Calculated properties

At the transition-state theory on r2SCAN+rVV10 level, the reaction O-H* + HfCp(NMe2)3 → O-Hf(C5H5)(NMe2)2* + HNMe2 (HfCp(NMe2)3 = (cyclopentadienyl)tris(dimethylamido)hafnium) at a full inhibitor layer of HCOOH (bound by HCOOH + OH* → CHO2* + H2O; 4.1 per nm²), less one molecule per cell, on amorphous SiO2 with 4.1 OH per nm² (1.45 nm² cell, gas at 10 Pa) (remark: not checked against measurements; from a constrained structure, not a true saddle; one patch of a glass that a learned potential made; other bonds change too; the slab has a lower form; with estimated vibrations) shows a log10 of the reverse rate constant in s⁻¹ (250 °C) of 10.8 and a log10 of the reaction probability per collision (250 °C) of 0.0. According to harmonic transition-state theory on RPBE//rev-vdW-DF2, CCHCHCHCC_ads → CHCHCHCC_ads + C_ads on Mo2N(001) (β phase, Mo/N surface termination) has a log10 of the forward rate constant in s⁻¹ (200 °C) of 1.0, a log10 of the forward rate constant in s⁻¹ (300 °C) of 3.0, a log10 of the forward rate constant in s⁻¹ (400 °C) of 4.4 and a log10 of the backward rate constant in s⁻¹ (300 °C, per site at unit coverages) of -0.6. At the r²SCAN level, the H interstitial (H_i) in ferroelectric orthorhombic HfO2 (charge +1, C1 symmetry, local vibrational mode: the 3rd highest of 3, a bend or wag of H across its bond to O) (remark: may lie within the host's longitudinal optical band) shows an isotope shift of the harmonic wavenumber (¹⁸O in place of ¹⁶O at an O 0.97 Å from the defect's H) of -2.2 cm-1. According to r2SCAN+rVV10//rev-vdW-DF2, the reaction CH3NHCH* → CH3NHC* + H* on Ni(111) (remark: the same calculation in rev-vdW-DF2 missed its lab check) has an activation barrier from the adsorbed reactant of 0.26 eV. According to r²SCAN, wurtzite AlN with Zn on 25% of the cation sites and Ge on 25% of the cation sites (stress-free, one quasi-random Al24Zn12Ge12N48 cell) has a static permittivity perpendicular to c (at fixed strain) of 9.29 and a static permittivity along c (at fixed strain) of 10.26. At the r²SCAN level, a Mn atom occupying a Co lattice site (Mn_Co) in cobalt silicide CoSi in P213 (remark: not checked against measurements; it's magnetic in only some functionals) shows a formation energy relative to that of Mn's most stable site (extreme Co-rich limit, where a native defect costs no energy) of 1.35 eV, a formation energy relative to that of Mn's most stable site (extreme Si-rich limit, where a native defect costs no energy) of 0.00 eV and a formation energy relative to that of Mn's most stable site (chemical potentials midway between their two extremes) of 0.00 eV. According to r2SCAN on r2SCAN+rVV10 geometries, a surface O atom (bonded to Ti; accepting an H bond from N, accepting 2 H bonds from O; 0.2 Å below the adsorbate-free surface's top heavy atom) beside reacted BuNH2 (turned into C4H12N (with H from the slab, with no bond to the surface)) on hydroxylated anatase TiO2(001), with 4.7 terminal OH per nm² (coverage 0.78 per nm²) (remark: the real surface's full reconstruction is left out; other products may be lower) has a Bader charge of O (ground state) of -1.11 e and a Bader charge of O (with the core hole, counting its charge) of -0.69 e. According to ωB97M-V with measured sublimation enthalpies, the reaction Rh(CH2CHCH2)(CO)2(g) + 17/4 O2(g) → Rh(s) + 3 CO2(g) + 2 CO(g) + 5/2 H2O(g) (remark: this method missed its lab check) has a reaction enthalpy at 298 K of -18.72 eV. At the r²SCAN level, an O atom (bonded to 1 In and 2 Ga; 2.80 Å from the defect) at an O vacancy (charge +2; the missing O was bonded to 1 In, 2 Ga and 1 Zn; nearest metals Ga at 2.3 Å, In at 2.4 Å, Ga at 2.5 Å, Ga at 2.8 Å and Zn at 2.9 Å) in InGaZnO4 in the amorphous phase (remark: not checked against measurements; a learned potential made the glass; without the cell's charged background, about 0.2 eV higher per unit of positive charge; with the core hole its sign may differ) shows an initial-state O 1s binding-energy shift (relative to its element's mean in the defect-free film) of 0.60 eV and an initial-state O 1s binding-energy shift (relative to the same atom without the defect) of 0.37 eV. According to r2SCAN+rVV10 with HSE06 band edges, a B atom occupying a Te lattice site (B_Te) in alpha-Bi2Te3 (on the 6c site with 3 Bi + 2 Te neighbours at a mean 3.36 Å, in the growth that favours it most, with chemical potentials relative to the elements of 0 eV for B and -0.45 eV for Te) (remark: not checked against measurements) has a formation energy with Fermi level at valence band top (charge +3) of 2.52 eV, a formation energy with Fermi level at valence band top (charge +2) of 3.10 eV, a formation energy with Fermi level at valence band top (charge +1) of 3.53 eV, a formation energy with Fermi level at valence band top (charge -1) of 3.94 eV, a formation energy with Fermi level at valence band top (charge -2) of 4.57 eV and a formation energy with Fermi level at valence band top (charge -3) of 5.51 eV. At the B2GP-PLYP-D3(BJ)//ωB97X-D3(BJ) level, dissociative electron attachment to gas-phase SnF(NH2)3 yielding F⁻ and Sn(NH2)3 (remark: not checked against measurements) shows a thermochemical threshold energy at 0 K of 1.62 eV. According to PBE0-D3(BJ)/SMD//B3LYP-D4, the aqueous cleavage of the Si-Si bond of Si(OH)F2-SiH3 (a cluster model of silicon) by HF2⁻ (3 further explicit waters, etchant at 1 mol/L, associative path) (remark: this method missed its lab check; in ωB97M-V/SMD it lies below a neighboring minimum, so is no barrier from that side) has a Gibbs energy of the fourth transition state relative to the separated reactants (H transfer, 25 °C) of 30.1 kJ/mol and a Gibbs energy of the fifth transition state relative to the separated reactants (2 H transfers, 25 °C) of 28.4 kJ/mol. According to HSE06-D3(BJ)//r2SCAN+rVV10 with a ωB97M-V cluster correction, the etch step (*Si)2(*SiH)Si(NH2) + HF(g) → (*Si)2(*SiH)SiF + NH3(g) (HF replacing NH2) on slab of Si(100)-(2×1) with one NH2 and one H bonded to every dimer, NH2 lining one side of the row and H the other (1.18 nm² cell) (remark: not checked against measurements) has an adsorption energy before reaction (negative if bound) of -0.69 eV, a reaction energy (from the separated reactants to the separated products) of -0.81 eV, a reaction energy (from the separated reactants to the adsorbed products, before desorption) of -1.15 eV and a desorption energy of the gaseous product of 0.34 eV. At the LDA level, Hf0.5Zr0.5O2 in the tetragonal P42/nmc phase with 18.8% tin substitution on the cation sublattice (stress-free, one quasi-random Hf13Zr13Sn6O64 cell) (remark: not checked against measurements) shows a shortest edge of the pseudocubic cell of 5.029 Å, a middle edge of the pseudocubic cell of 5.029 Å and a longest edge of the pseudocubic cell of 5.162 Å. At the scalar-relativistic MP2 level, a single gas-phase pair of neutral Mg and As atoms (lowest electronic state found, spin-unrestricted) (remark: less sure, as one determinant describes the pair poorly; unlike r2SCAN's) shows a net number of unpaired spins (2.2 Å apart) of 3. At the ωB97X-D3(BJ) level, gaseous FeF2(CO)2⁺ (sextet, cation of: dicarbonyldifluoroiron) (remark: a ground state's spin is unsure) shows a zero-point energy of 0.516 eV, a lowest harmonic wavenumber of 38 cm-1 and a highest harmonic wavenumber of 2376 cm-1.